Computed values

Q: What does DFT-PBEsol give for Fe2NiSn3 [Cmmm, orthorhombic]?
A: The incompressibility is 128 GPa.

Task: estimate the DFT-PBEsol result for ordered ScZrSe1.5S1.5 [Pm, monoclinic].
Answer: incompressibility 46 GPa

Task: estimate the GFN1-xTB (tight binding) result for HfPd7 [Fm-3m, cubic] (pressurized to 3 GPa).
Answer: incompressibility 142 GPa

Task: estimate the DFT-PBEsol result for NaCuC2 [P4/mmm, tetragonal].
Answer: incompressibility 46 GPa

Q: What does SevenNet-0 (machine-learned potential) give for EuLi4P3 [P4/mmm]?
A: The incompressibility is 45 GPa.

Task: estimate the MACE-MPA-0 (machine-learned potential) result for Mg2ZrSiO6 [R3, rhombohedral].
Answer: incompressibility 181 GPa

Task: estimate the SevenNet-l3i5+D3(BJ) (machine-learned potential) result for ordered Mg1.5Zn0.5TiSiO6 [P1, triclinic].
Answer: incompressibility 100 GPa

Q: What does SevenNet-0 (machine-learned potential) give for BaSiO3 [R-3m]?
A: The incompressibility is 124 GPa.

Q: What does PET-OMat-S (machine-learned potential) give for Zr4Mo2C3 [P3m1]?
A: The incompressibility is 159 GPa.

Q: What does rigid-ion Morse (force field) give for nickel titanate [R32, rhombohedral] (R32 ordered phase, 88% dissimilar pairs) (remark: not the ground state)?
A: The incompressibility is 200 GPa.

Q: What does DFT (r2SCAN) give for CaYCu2Ga [Imm2] (on the lattice of CaYIr2Ga)?
A: The incompressibility is 59 GPa.

Task: estimate the SevenNet-0 (machine-learned potential) result for TaW4V4 [I4/mmm, tetragonal].
Answer: incompressibility 242 GPa

Q: What does DFT (r2SCAN) give for AuPbAs [P2_13, cubic]?
A: The incompressibility is 73 GPa.

Task: estimate the DFT (r2SCAN) result for Y2Ag5Si2 [P4/mmm] (on the lattice of Y2Pd5Si2).
Answer: incompressibility 163 GPa

Task: estimate the DFT (r2SCAN) result for Y3TiN [Pm-3m, cubic].
Answer: incompressibility 10 GPa

Q: What does PET-OMAD-S (machine-learned potential) give for CuInGa4Se8 [P-42m, tetragonal]?
A: The incompressibility is 40 GPa.

Q: What does DFT (r2SCAN) give for ordered In0.5Ga0.5P0.25As0.75 [F-43m, cubic]?
A: The incompressibility is 66 GPa.

Task: estimate the PET-OMat-S (machine-learned potential) result for HfPd6Ag [Amm2].
Answer: incompressibility 150 GPa

Task: estimate the PET-OMat-S (machine-learned potential) result for Mn2MoN [R-3m, rhombohedral] (remark: not the ground state).
Answer: incompressibility 161 GPa

Task: estimate the r2SCAN+D3(BJ) result for C5As4 [R3c, rhombohedral] (remark: doubtful: the cell is unstable against strain in DFT).
Answer: incompressibility 7 GPa

Q: What does PET-OMAD-S (machine-learned potential) give for Cd2Pb8Se3STe6 [Pm]?
A: The incompressibility is 27 GPa.

Task: estimate the PET-OMAD-S (machine-learned potential) result for WRu5Al4 [P4/mmm, tetragonal].
Answer: incompressibility 221 GPa

Task: estimate the PET-OMat-S (machine-learned potential) result for Ti3MoSi2 [P-3m1].
Answer: incompressibility 160 GPa

Q: What does DFT (r2SCAN) give for alpha-tantalum hemicarbide?
A: The incompressibility is 272 GPa.

Task: estimate the PET-OMat-S (machine-learned potential) result for Mg5TaO6 [C2/m, monoclinic].
Answer: incompressibility 139 GPa

Q: What does MACE-MPA-0 (machine-learned potential) give for NaCd2InS4 [Cm, monoclinic]?
A: The incompressibility is 41 GPa.

Q: What does DFT (r2SCAN) give for CsIrS2 [R3m, rhombohedral]?
A: The incompressibility is 76 GPa.

Task: estimate the HISS result for Sc2RuCu [Fm-3m].
Answer: incompressibility 126 GPa

Q: What does PET-OMAD-S (machine-learned potential) give for Ag8Al [I4/mmm]?
A: The incompressibility is 114 GPa.

Q: What does PET-OMat-S (machine-learned potential) give for CsUAuS3 [Cmcm]?
A: The incompressibility is 28 GPa.

Task: estimate the PET-OMat-S (machine-learned potential) result for Hf2TaCo9 [R-3m, rhombohedral].
Answer: incompressibility 179 GPa

Q: What does DFT-PBEsol give for Au3Sn [Pmmn]?
A: The incompressibility is 124 GPa.